Simulation summary

amorphous MoO3 with 4.1 OH/nm² (model of the native oxide on Mo), reaction C4H10O3P* + H2O → BuPO3H2 + OH* at a full inhibitor layer of butylphosphonic acid (bound by BuPO3H2 + OH* → PC4H10O3* + H2O; 3.4 per nm²), cell footprint 1.46 nm² | r2SCAN+rVV10 (remark: this method missed its lab check on layers' densities and losses; one patch of a glass that a learned potential made) | reaction energy (from the separated reactants to the separated products): 1.08 eV
bare TiN(100), reaction C2H5S* → C2H4 + SH* at a full inhibitor layer of diethyl disulfide (bound by Et2S2 → 2 C2H5S*; 2.8 per nm²), 1.78 nm² cell | optB88-vdW//r2SCAN+rVV10 (remark: r2SCAN+rVV10 missed its lab check on layers' densities and losses) | reaction energy (to the adsorbed products): 0.96 eV | reaction energy (to the separated products): 1.39 eV | desorption energy of the gaseous product: 0.43 eV
disordered RuO2 layer on Ru(0001), with 3.8 OH per nm² (a model of ruthenium's native oxide), reaction O-H* + HfCp(OMe)3 → O-Hf(OMe)3* + CpH (HfCp(OMe)3 = (cyclopentadienyl)trimethoxohafnium), 1.57 nm² cell | rev-vdW-DF2//r2SCAN+rVV10 (remark: not checked against measurements; its electronic state is in doubt; one patch of a glass that a learned potential made; other bonds change too) | reaction energy (from the separated reactants to the separated products): 0.00 eV | desorption energy of the gaseous product: 0.73 eV
bare W(110) slab, reaction Hf(NMe2)4 → C8H23HfN4* + H* (by C-H scission; Hf(NMe2)4 = tetrakis(dimethylamido)hafnium) at a full inhibitor layer of diethyl disulfide (bound by Et2S2 → 2 C2H5S*; 2.7 per nm²), cell footprint 1.48 nm² | optB88-vdW//r2SCAN+rVV10 (remark: not checked against measurements; a product has no bond to the surface, and might desorb; the inhibitors move aside, over an unknown barrier) | reaction energy (from the separated reactants to the adsorbed products): 0.43 eV
bare Ru(0001) slab, reaction [C6H6N]* + HfCp2Me2 → Me* + [C6H6N]Hf(C5H5)2Me* (HfCp2Me2 = bis(cyclopentadienyl)dimethylhafnium) at a full inhibitor layer of aniline (bound by aniline → C6H6N* + ½ H2; 1.9 per nm²), less one molecule per cell,, cell footprint 1.57 nm² | optB88-vdW//r2SCAN+rVV10 (remark: not checked against measurements) | reaction energy (from the separated reactants to the adsorbed products): -1.62 eV
a-HfO2 (6.7 OH/nm²), reaction [C8H17S]* + Hf(NMe2)4 → NMe2* + [C8H17S]Hf(NMe2)3 (Hf(NMe2)4 = tetrakis(dimethylamido)hafnium) at a full inhibitor layer of 1-octanethiol (bound by OctSH + OH* → C8H17S* + H2O; 4.2 per nm²), less one molecule per cell,, cell footprint 1.19 nm² | rev-vdW-DF2//r2SCAN+rVV10 (remark: not checked against measurements; one patch of a glass that a learned potential made) | reaction energy (from the separated reactants to the adsorbed products): 0.19 eV
α-cristobalite SiO2(101) surface with a single-silanol density of 4.9 nm⁻², reaction Ru(tmm)(CO)3 → Ru(tmm)(CO)2* + CO (Ru(tmm)(CO)3 = tricarbonyl(trimethylenemethane)ruthenium), cell footprint 1.63 nm² | ωB97M-V//r2SCAN+rVV10 (remark: not checked against measurements) | reaction energy (from the separated reactants to the adsorbed products): 0.64 eV | reaction energy (from the separated reactants to the separated products): 0.67 eV | desorption energy of the gaseous product: 0.04 eV
Si-H/NH-terminated β-Si3N4(0001) (6.0 and 6.0 nm⁻², respectively), reaction Si-H* + HfCp(NMe2)3 → Si-Hf(C5H5)(NMe2)2* + HNMe2 (HfCp(NMe2)3 = (cyclopentadienyl)tris(dimethylamido)hafnium), cell footprint 1.50 nm² | ωB97M-V//r2SCAN+rVV10 (remark: not checked against measurements; the gaseous product is hardly bound there) | reaction energy (from the separated reactants to the adsorbed products): 0.65 eV